Task: estimate the r2SCAN meta-GGA result for Rh2Sb2Y (P4/nmm, #129).
Answer: resistivity–mean free path product along the worst axis 21.4 ×10⁻¹⁶ Ω m² and spin polarization of the current 9 %

Q: What does r2SCAN meta-GGA give for CmBN2 (R-3c)?
A: The principal EFG component V_zz at the B site is 2.70 ×10²¹ V/m², the EFG asymmetry (B) is 0.03, the unsigned quadrupole coupling constant (QCC) of B is 2.65 MHz and the maximum boron nuclear quadrupole resonance (NQR) frequency is 1.33 MHz.

Q: What does r2SCAN meta-GGA give for AgGa4In5 (P4/mmm, #123)?
A: The bare plasma frequency ω_pl is 8.74 eV, the v_F,rms is 12.9 ×10⁵ m/s, the figure of merit ρ_0λ is 8.85 ×10⁻¹⁶ Ω m², the minimum unscreened plasma frequency is 7.45 eV, the Drude plasma energy (maximum over directions) is 9.32 eV and the electrical resistivity times electron mean free path (ρ·λ) for transport along the best axis is 8.01 ×10⁻¹⁶ Ω m².

Task: estimate the r2SCAN meta-GGA result for O6PtRuSr2 (C2/m, #12).
Answer: spin polarization of the current 100 %

Q: What does r2SCAN meta-GGA give for FeRhRuSi (F-43m, #216)?
A: The orbital-resolved DOS at E_F for Fe 3d (eV⁻¹ per Fe atom) is 1.11, the orbital-resolved DOS at E_F for Ru 4d (eV⁻¹ per Ru atom) is 0.24, the orbital-resolved DOS at E_F for Rh 4d (eV⁻¹ per Rh atom) is 0.47 and the orbital-resolved DOS at E_F for Si 3p (eV⁻¹ per Si atom) is 0.14.

Task: estimate the r²SCAN shifted to the HSE06 gap result for BCsPuS4 (P-1, #2).
Answer: 589 nm refractive index along an indicatrix axis inclined at 31° to b 2.02, index of refraction at 52° to the a-axis for a wavelength of 589 nm 2.51 and refractive index at 589 nm at 21° to the c axis 2.52

Q: What does r²SCAN+rVV10 give for C11H7Co2N3O7 (P-1, #2)?
A: The formation energy is -0.5 eV atom⁻¹.

Task: estimate the r2SCAN meta-GGA result for AuCLa2Ni (P4/mmm, #123).
Answer: spectral position of the reflectivity minimum 690 nm and reflectance at the dip 49 %

Task: estimate the HSE06 hybrid DFT result for Ag3SeF (P21/c).
Answer: calculated direct band gap 0.70 eV, calculated band gap with SOC 0.67 eV and calculated min. direct gap (incl. SOC) 0.69 eV

Q: What does r2SCAN meta-GGA give for Ge2Mn3SiTi3 (P-62m, #189)?
A: The reflectivity for light of wavelength 450 nm is 48 %, the reflectivity for light of wavelength 550 nm is 47 %, the reflectivity for light of wavelength 633 nm is 56 % and the reflectivity for light of wavelength 650 nm is 56 %.

Task: estimate the r2SCAN meta-GGA result for Cl4H2KTl (I422, #97).
Answer: principal EFG component V_zz at the K site 0.34 ×10²¹ V/m², EFG asymmetry (K) 0.00, unsigned quadrupole coupling constant (QCC) of K 0.491 MHz, maximum potassium nuclear quadrupole resonance (NQR) frequency 0.245 MHz, principal EFG component V_zz at the Tl site 0.191 ×10²¹ V/m² and EFG asymmetry (Tl) 0.00

Task: estimate the r2SCAN meta-GGA result for CuDy3GeS7 (P6_3, #173).
Answer: shortest Ge–S distance 2.19 Å, shortest Cu–S distance 2.22 Å and shortest Dy–S distance 2.73 Å